DFT results

According to DFT-r2SCAN, Zn_Ga substitutional defect at the interface between Pt(001) and GaAs(001) (0.78×10¹⁴ per cm²) (remark: the reference site may not be converged; an idealized interface; this method failed its lab check on Si and Ge) has a segregation energy (from the interior of GaAs) of -0.40 eV.
At the r2SCAN+rVV10 with HSE06 band edges level, the tetragonal AlInP2(001) [zincblende (100)]/orthorhombic germanium selenide (001) heterointerface shows a valence offset (film less substrate) of -0.43 eV and a conduction offset (film less substrate) of 0.43 eV.
According to r2SCAN+rVV10 with HSE06 band edges, a hexagonal ZrNi3(10-11) contact to rhombohedral thorium(IV) nitride (0001) (remark: this method failed a lab check: a barrier's change between two metals on one substrate) has an electron barrier of 0.57 eV and a hole barrier of 1.66 eV.
At the r2SCAN+rVV10 level, titanium nitride (001) bonded to rutile-type tin dioxide (110) (remark: this method failed its lab check) shows a work of separation of 1.94 J/m², a work of adhesion (at most twice the metal's surface energy) of 1.94 J/m² and a contact angle of 85 degrees.
At the DFT-HSE06 level, interfacial As occupying an Ge-or-Si site in the NiSi0.5Ge0.5(10-1)/Si0.5Ge0.5(111) contact (1.88×10¹⁴ per cm²) (remark: an idealized interface; the same calculation in r2SCAN failed its lab check) shows an energy relative to the main interface site (in place of Ge, in the interior of Si0.5Ge0.5) of 1.18 eV, an energy relative to the main interface site (in place of Si, in the third atomic layer of Si0.5Ge0.5) of 0.99 eV, an energy relative to the main interface site (in place of Ge, in the first atomic layer of NiSi0.5Ge0.5) of 0.00 eV and an energy relative to the main interface site (in place of Ge, in the interior of NiSi0.5Ge0.5) of 0.66 eV.
According to DFT-r2SCAN, the Nb3Ga/diamond(100) contact has an interface energy of 2.93 J/m².
According to r2SCAN+rVV10, the wolframite-type indium niobate (010)/hexagonal aluminum nitride (11-20) interface has a work of separation of 3.11 J/m², a shortest distance across of 1.79 Å and an interface dipole of 0.22 eV.
At the r2SCAN+rVV10 with HSE06 band edges level, a FeSi-type PdGa(111) contact to trigonal platinum disulfide (0001) (remark: this method failed a lab check: a barrier's change between two metals on one substrate) shows an electron barrier of 0.46 eV and a hole barrier of 0.74 eV.
At the r2SCAN+rVV10 with HSE06 band edges level, P213 RhSi(110) on Fd-3m Si(110) (remark: this method failed a lab check: a barrier's change between two metals on one substrate) shows an electron barrier of 0.69 eV and a hole barrier of 0.43 eV. In the lab, RhSi on Si shows a Schottky barrier for electrons of 0.74 eV (n-type) and a Schottky barrier for holes of 0.34 eV (p-type).
At the r2SCAN with hybrid band edges level, amorphous Hf0.8Si0.2O2 on InGaAs2 (remark: a learned potential made the glass; this method failed its lab check) shows an electron barrier of 3.099 eV and a hole barrier of 2.979 eV.
At the r2SCAN+rVV10 with HSE06 band edges level, Pm-3m ScRh3(100) on P-3m1 La2O3(0001) (remark: this method failed a lab check: a barrier's change between two metals on one substrate) shows an electron barrier of 1.54 eV and a hole barrier of 3.74 eV.
According to r2SCAN+rVV10 with HSE06 band edges, a hexagonal zirconium(0001) contact to B3 beryllium telluride (110) (remark: this method failed a lab check: a barrier's change between two metals on one substrate) has an electron barrier of 0.97 eV and a hole barrier of 1.42 eV.
According to DFT-r2SCAN, LaRh2 on GaN(0001) has an interface energy of 0.83 J/m².
At the r2SCAN with HSE06 band edges level, the Zr3Si2/silicon(111) contact, with interfacial Zn (remark: this method failed its lab check) shows an electron barrier of 0.23 eV and a hole barrier of 0.89 eV.
At the r2SCAN+rVV10 level, the tetragonal AlInAs2(100) [zincblende (110)]/monoclinic titanium trisulfide (001) interface shows a work of separation of 0.40 J/m², a shortest distance across of 2.28 Å and an interface dipole of -0.87 eV.
At the DFT-HSE06 level, Mg in place of In at the interface of TiN(001) on InP(001) (1.43×10¹⁴ per cm²) (remark: a nearly equal site gives another shift; the Fermi level reaches a band edge; a coarse k-mesh; a lone dopant may differ; an idealized interface; the same calculation in r2SCAN failed its lab check on Si and Ge) shows a shift of the electron barrier (doped less clean) of 0.76 eV.